First-principles data

When aqueous H$_{2}$O$_{2}$ oxidation, with HF participating, of the Si–Ge bond in a cluster mimicking SiGe (Si(GeH$_{3}$)$_{2}$(OH)-GeH$_{3}$) (nonconcerted oxidation, 3 additional explicit H₂O, 1 M preformed etchant complex) is calculated with ωB97M-V/C-PCM//B3LYP-D4 (remark: this method missed its lab check; the change with temperature is unreliable; a structure keeps a stray imaginary mode; ωB97M-V's barriers for Ge and SiGe are far above those from measured etch rates), the per-bond log10 TST rate (rate in s⁻¹) for 1 M preassociated etchant at T = 80 °C is -3.3.

When the aqueous cleavage of the Ge-O bond of Ge(GeH3)3-OH (a cluster model of germanium) by OH⁻ (explicit solvation by 3 further H2O, 1 mol dm⁻³ etchant, by an associative mechanism) is calculated with LC-ωPBE-D3(BJ)/SMD//B3LYP-D4 (remark: this method missed its lab check; the change with temperature is unreliable; rough, as its top isn't a saddle), the decadic logarithm of the Eyring–Polanyi rate per bond in s⁻¹ at 80 °C with etchant at 1 mol dm⁻³ is 5.3.

When HF$_{2}$⁻-mediated Ge–Si bond scission in the SiGe model cluster GeH$_{2}$F-SiH$_{3}$ in water (explicit solvation by 3 further H2O, 1 mol dm⁻³ etchant, by an associative mechanism) is calculated with LC-ωPBE-D3(BJ)/SMD//B3LYP-D4 (remark: this method missed its lab check; the change with temperature is unreliable; rough, as its top isn't a saddle; ωB97M-V's barriers for Ge and SiGe are far above those from measured etch rates), the decadic logarithm of the Eyring–Polanyi rate per bond in s⁻¹ at 80 °C with etchant at 1 mol dm⁻³ is -13.3.

We ran LC-ωPBE-D3(BJ)/SMD//B3LYP-D4 on the aqueous cleavage of the Si-H bond of Si(CH3)3-H (a cluster model of hydrogen-rich SiC or SiCO) by water (direct mechanism in pure water, no adduct, 3 extra explicit H2O) (remark: this method missed its lab check; the change with temperature is unreliable) and found that its log10 of the pseudo-first-order Eyring rate constant per bond in s⁻¹ at 80 °C in pure water is -12.2 and its log10 of the pseudo-first-order Eyring rate constant per bond in s⁻¹ at 160 °C in pure water is -8.7.

We ran r²SCAN-D4/SMD//B3LYP-D4 on the oxidation of the Zn–Se bond in the ZnSe cluster model Zn(OH)(H$_{2}$O)$_{2}$-SeH by Br$_{2}$ in aqueous solution (3 additional explicit water molecules, 1 M etchant, stepwise oxidation) (remark: this method missed its lab check; the change with temperature is unreliable; the metal has fewer neighbors than in many solids, so may react far more easily than its film; the metal may hold too few waters; ωB97M-V's barriers on metals are below measured ones) and found that its decadic logarithm of the Eyring–Polanyi rate per bond in s⁻¹ at 80 °C with etchant at 1 mol dm⁻³ is 9.2.

We ran r²SCAN-D4/SMD//B3LYP-D4 on the aqueous oxidation of the Si-Si bond of Si(OH)3-SiH2BH3⁻ (a cluster model of boron-doped silicon) by H2O2 (3 further explicit waters, etchant at 1 mol/L, one-step oxidation) (remark: this method missed its lab check; the change with temperature is unreliable; another saddle is lower in this method) and found that its decadic logarithm of the Eyring–Polanyi rate per bond in s⁻¹ at 80 °C with etchant at 1 mol dm⁻³ is 0.4.

We ran r²SCAN-D4/SMD//B3LYP-D4 on the aqueous reaction Si(NHSiH$_{3}$)(OH)$_{2}$-NHSiH$_{3}$ + HF + HCl (Si–N cleavage, silicon nitride cluster model) (associative route in 1 M pre-associated etchant with 3 extra explicit solvent waters) (remark: this method missed its lab check; the change with temperature is unreliable; ωB97M-V's Si-N barriers are far below those from measured etch rates) and found that its per-bond log10 TST rate (rate in s⁻¹) for 1 M preassociated etchant at T = 80 °C is 7.5.

When the breaking of the Al-O bond in a cluster model of Al$_{2}$O$_{3}$, AlF$_{2}$(H$_{2}$O)-OAl(OH)$_{2}$(H$_{2}$O), by HF with H$_{3}$O⁺ participation in the aqueous phase (extra explicit H2O: 3, etchant: 1 mol/L, preassociated, pathway: metal binds incoming ligand first) is calculated with r²SCAN-D4/SMD//B3LYP-D4 (remark: this method missed its lab check; the metal has fewer neighbors than in many solids, so may react far more easily than its film; the metal may hold too few waters; ωB97M-V's barriers on metals are below measured ones; forms with a further bridge, which can be much lower, were left out), the per-bond log10 TST rate (rate in s⁻¹) for 1 M preassociated etchant at T = 25 °C is 5.4.

We ran LC-ωPBE-D3(BJ)/SMD//B3LYP-D4 on the Al-O hydrolysis step in acidic wet etching of Al$_{2}$O$_{3}$ (modeled by the AlF$_{2}$(H$_{2}$O)-OAl(OH)$_{2}$(H$_{2}$O) cluster) with aqueous H$_{3}$O⁺ (1 M etchant, +3 explicit H2O, hydrolytic cleavage) (remark: this method missed its lab check; the change with temperature is unreliable; the metal has fewer neighbors than in many solids, so may react far more easily than its film; the metal may hold too few waters; ωB97M-V's barriers on metals are below measured ones; forms with a further bridge, which can be much lower, were left out) and found that its decadic logarithm of the Eyring–Polanyi rate per bond in s⁻¹ at 80 °C with etchant at 1 mol dm⁻³ is 7.2 and its decadic logarithm of the Eyring–Polanyi rate per bond in s⁻¹ at 160 °C with etchant at 1 mol dm⁻³ is 8.3.

When the aqueous cleavage of the Sn-O bond of Sn(OH)3-OSn(OH)2CH3 (a cluster model of a tin-oxo resist) by HF with H3O⁺ (3 further explicit waters, etchant at 1 mol/L, its parts already together, a path on which the metal first binds the new group) is calculated with r²SCAN-D4/SMD//B3LYP-D4 (remark: this method missed its lab check; the change with temperature is unreliable; the metal has fewer neighbors than in many solids, so may react far more easily than its film; the metal may hold too few waters; ωB97M-V's barriers on metals are below measured ones; forms with a further bridge, which can be much lower, were left out), the per-bond log10 TST rate (rate in s⁻¹) for 1 M preassociated etchant at T = 80 °C is 5.5.

We ran r²SCAN-D4/SMD//B3LYP-D4 on F⁻ attack on Ge(OH)$_{3}$-OH with Ge–O bond breaking in aqueous medium (explicit solvation by 3 further H2O, 1 mol dm⁻³ etchant, by an associative mechanism) (remark: this method missed its lab check) and found that its decadic logarithm of the Eyring–Polanyi rate per bond in s⁻¹ at 25 °C with etchant at 1 mol dm⁻³ is 3.3.

When the aqueous cleavage of the Si-O bond of Si(CH3)2-O in the ring Si(CH3)2O(SiH2O) (a cluster model of a low-k organosilicate) by water (3 further explicit waters, in pure water, associative path) is calculated with PBE0-D3(BJ)/SMD//B3LYP-D4 (remark: this method missed its lab check; the change with temperature is unreliable), the log10 of the pseudo-first-order Eyring rate constant per bond in s⁻¹ at 80 °C in pure water is 3.6 and the log10 of the pseudo-first-order Eyring rate constant per bond in s⁻¹ at 160 °C in pure water is 3.8.

When the acid hydrolysis of the Si–Si bond in the silicon cluster model SiH(SiH$_{3}$)F-SiH$_{3}$ by H$_{3}$O⁺ in aqueous solution (explicit solvation by 3 further H2O, 1 mol dm⁻³ etchant, by an associative mechanism) is calculated with r²SCAN-D4/SMD//B3LYP-D4 (remark: this method missed its lab check; the change with temperature is unreliable; probably too high, as the hydronium must stay beside the bond), the decadic logarithm of the Eyring–Polanyi rate per bond in s⁻¹ at 80 °C with etchant at 1 mol dm⁻³ is -11.1 and the decadic logarithm of the Eyring–Polanyi rate per bond in s⁻¹ at 160 °C with etchant at 1 mol dm⁻³ is -8.6.

We ran DLPNO-CCSD(T)/CBS//B3LYP-D4 plus ωB97M-V/SMD solvation on the aqueous AlCl2(H2O)-NH2 + HF reaction (Al–N cleavage, AlN cluster model) (1 M etchant, 3 more waters treated explicitly, bond from the metal to the incoming group forms first) (remark: this method missed its lab check; the change with temperature is unreliable; the metal has fewer neighbors than in many solids, so may react far more easily than its film; the metal may hold too few waters; ωB97M-V's barriers on metals are below measured ones) and found that its decadic logarithm of the Eyring–Polanyi rate per bond in s⁻¹ at 80 °C with etchant at 1 mol dm⁻³ is 4.3.

When aqueous-phase Si–H scission of SiF$_{3}$-H by the NH$_{2}$O⁻ ion (explicit solvation by 3 further H2O, 1 mol dm⁻³ etchant, by an associative mechanism) is calculated with ωB97M-V/C-PCM//B3LYP-D4 (remark: this method missed its lab check; the change with temperature is unreliable), the decadic logarithm of the Eyring–Polanyi rate per bond in s⁻¹ at 80 °C with etchant at 1 mol dm⁻³ is 4.2.

When In–N bond cleavage in InF$_{2}$(H$_{2}$O)-NHIn(OH)$_{2}$(H$_{2}$O) (a cluster model of InN) by F⁻ in aqueous solution (extra explicit waters: 3, etchant: 1 M, path: new group binds to the metal first) is calculated with ωB97M-V/C-PCM//B3LYP-D4 (remark: this method missed its lab check; the change with temperature is unreliable; the metal has fewer neighbors than in many solids, so may react far more easily than its film; the metal may hold too few waters; ωB97M-V's barriers on metals are below measured ones; forms with a further bridge, which can be much lower, were left out), the decadic logarithm of the Eyring–Polanyi rate per bond in s⁻¹ at 80 °C with etchant at 1 mol dm⁻³ is 1.1.